Within ωB97M-V/SMD//B3LYP-D4 with no outer waters, the hydrated SO4²⁻ ion in solution (singlet; ligand, in any protonation state: sulfate) is found to have a HOMO level of -9.054 eV, a LUMO energy level (E_LUMO, potentially a diffuse state) of 1.174 eV, a ΔE_solv (continuum model) of -984.4 kJ/mol and a total dipole moment (COM origin) of 0.01 D.

Within ωB97M-V/SMD//B3LYP-D4 with no outer waters, the [Ru(C3H4N2)2(H2O)4]³⁺ complex in water (octahedral, doublet, ligand bound by 2 ring N, protonated at ring N ×2; ligand, in any protonation state: pyrazole) is found to have a HOMO level of -9.864 eV, a LUMO energy level (E_LUMO, potentially a diffuse state) of -2.116 eV, a ΔE_solv (continuum model) of -1716.8 kJ/mol and a total dipole moment (COM origin) of 12.55 D.

[AsO3(HO2)]²⁻ dissolved in water (tetrahedral, singlet, ligand bound by 1 O, protonated at O; ligand, in any protonation state: peroxide) was studied in ωB97M-V/SMD//B3LYP-D4 with no outer waters, where its HOMO level equals -9.397 eV, its LUMO energy level (E_LUMO, potentially a diffuse state) equals 1.011 eV, its ΔE_solv (continuum model) equals -930.9 kJ/mol and its total dipole moment (COM origin) equals 2.68 D.

[MoO3(C9H6NO)(OH)]²⁻ dissolved in water (distorted octahedral, singlet, ligand bound by 1 phenolic O and 1 ring N; ligand, in any protonation state: 8-hydroxyquinolinate) was studied in ωB97M-V/SMD//B3LYP-D4 with no outer waters, where its HOMO level equals -7.550 eV, its LUMO energy level (E_LUMO, potentially a diffuse state) equals 0.409 eV, its ΔE_solv (continuum model) equals -885.7 kJ/mol and its total dipole moment (COM origin) equals 21.09 D.